Calculated properties

At the DFT-PBE level, beta-Ti shows a DOS within ~0.2 eV of EF of 2.315 states/eV per atom, a Fermi-surface average of vF of 2.930 10⁵ m/s and an E − E_hcp of 111.9 meV atom⁻¹.
According to DFT-PBE, Hf2Ti2CN3 (space group Cm) (-0.8% biaxial strain in the (001) plane) has a DOS within ~0.2 eV of EF of 0.358 states/eV per atom, a total energy per atom referenced to zero strain of 2.481 meV atom⁻¹ and a mean biaxial stress (tension positive) of -4.529 GPa.
According to DFT-r2SCAN, LaB2C2 (space group P4/mbm) (ε_[110] = +1.5%, uniaxial) has a DOS within ~0.2 eV of EF of 0.180 states/eV per atom.
According to DFT-PBEsol, an atomically thin sheet of TiMoTe4 (lattice parameters set to WMoTe4 values) has a DOS within ~0.2 eV of EF of 0.907 states/eV per atom.
According to DFT-PBE, Ge (space group P63/mmc) has a DOS within ~0.2 eV of EF of 0.468 states/eV per atom.
According to DFT-PBEsol, Nb3Mo3PtAl (space group Pmm2) (-3% uniaxial strain along [100]) has a DOS within ~0.2 eV of EF of 1.111 states/eV per atom, a total energy per atom referenced to zero strain of 17.97 meV atom⁻¹ and a longitudinal stress in uniaxial tension (+) or compression (−) of -12.08 GPa.
At the WC level, Hg3SiTe (space group Pmmm) (remark: doubtful) shows a DOS within ~0.2 eV of EF of 0.283 states/eV per atom.
According to DFT (LDA), Cr2SeTe (space group P4mm) has a DOS within ~0.2 eV of EF of 0.932 states/eV per atom, a Fermi-surface average of vF of 2.060 10⁵ m/s, a spin polarisation near the Fermi level of 41.03 % and a highest spin magnetic moment among all atomic sites of 0.292 μB.
At the DFT (LDA) level, VMoN2 (space group P-6m2) shows a DOS within ~0.2 eV of EF of 0.616 states/eV per atom.
At the PBE+D3(BJ) level, ordered ReS1.5Te0.5 (space group P3m1) shows a DOS within ~0.2 eV of EF of 0.704 states/eV per atom, a spin polarisation near the Fermi level of 17.72 % and a highest spin magnetic moment among all atomic sites of 0.435 μB.
At the PW91 level, CaF2-type CoSi2 (ε_biax = -1% in the (001) plane) shows a DOS within ~0.2 eV of EF of 0.352 states/eV per atom, a Fermi-surface average of vF of 7.340 10⁵ m/s, a total energy per atom referenced to zero strain of 1.624 meV atom⁻¹ and a mean biaxial stress (tension positive) of -2.067 GPa.
According to DFT-PBEsol, Fe2InP (space group P21) (-2.4% biaxial strain in the (100) plane, other dimensions held) has a DOS within ~0.2 eV of EF of 0.677 states/eV per atom, a spin polarisation near the Fermi level of -66.01 %, a highest spin magnetic moment among all atomic sites of 1.345 μB and a mean biaxial stress (tension positive) of -7.657 GPa.
At the WC level, PdAuSn8 (space group C222) (ε_biax = +1.5% in the (100) plane) (remark: doubtful) shows a DOS within ~0.2 eV of EF of 0.427 states/eV per atom.
According to DFT-PBEsol, SnSi4C (space group P3m1) (+0.8% biaxial strain in the (0001) plane) (remark: doubtful) has a DOS within ~0.2 eV of EF of 0.249 states/eV per atom.
At the DFT (LDA) level, Si2VMo2N5 (space group R3m) (ε_[0001] = -0.75%, uniaxial) shows a DOS within ~0.2 eV of EF of 0.466 states/eV per atom.
According to DFT-PBEsol, Co3Al5 (space group Pm) (-1% biaxial strain in the (001) plane) has a DOS within ~0.2 eV of EF of 0.616 states/eV per atom, a total energy per atom referenced to zero strain of 2.518 meV atom⁻¹ and a mean biaxial stress (tension positive) of -3.271 GPa.